With DFT-PBE, we obtain for Al3InP4 [Amm2] (Ima2 order) a total energy with respect to the P-43m-ordered phase of 6.565 meV/atom.